Simulation summary

r2SCAN+rVV10 gives the reaction Ga(C2H5)2* → GaC2H5* + H* + C2H4(g) (β-hydride elimination; the group's β H atom goes to a surface Ge atom that is three or more bonds from its site) at the two atoms of one dimer (Ge-Ga(C2H5)2 and Ge-H) on otherwise clean Si(001)-(2×1) surface whose top layer is Ge (2.36 nm² cell) (remark: the surface rearranged as it relaxed) a change in outward dipole moment per cell from the initial surface to the transition state of 0.21 e Å, a Hirshfeld atomic charge q of the Ge reaction center at the transition state of 0.06 e, a Hirshfeld atomic charge q of the Ga reaction center at the transition state of 0.27 e, a Hirshfeld atomic charge q of the H reaction center at the transition state of -0.04 e and a difference in surface-normal dipole per cell, reacted surface without any gaseous product minus the step's starting surface (positive towards the vacuum) of -0.06 e Å.